Computed values

| formula | symmetry | system | theory | remark | E_f [eV] |
|---|---|---|---|---|---|
| half-Heusler AuMgSn | - | V_Mg^×, 24-atom cell, chemical potentials of the pure elements | PBE | - | 1.73 |
| S5Se3Sn4 | P3m1 | V_S^× (site 1 of 5), 36-atom cell, chemical potentials of the pure elements | PBE+D3(BJ) | - | 1.57 |
| Ge5Sn | P3m1 | V_Ge^× (site 5 of 5), germanium-rich, 24 atoms/cell | PBE | - | 1.36 |
| manganese diselenide | Pa-3 | V_Mn^×, selenium-rich, 24 atoms/cell | PET-OMat-S (machine-learned potential) | not the ground state | 0.52 |
| Si6Ge5Sn | P1 | neutral Si vacancy (site 4 of 6), 24-atom cell, from the pure elements | WC | doubtful: it includes the strain energy of another functional's geometry | 1.74 |
| AlGaP2 | P3m1 | V_Al^× (site 1 of 3), 36-atom cell, chemical potentials of the pure elements | PBE | doubtful: it includes the strain energy of another functional's geometry | 4.66 |
| Ge5N8Si | Pm | V_N^× (site 7 of 8), 28-atom cell, chemical potentials of the pure elements | PBE | doubtful: it includes the strain energy of another functional's geometry | 2.00 |
| MoNbS4 | P-3m1 | S_Mo^×, 36-atom cell, chemical potentials of the pure elements | LDA | doubtful: it includes the strain energy of another functional's geometry | 5.89 |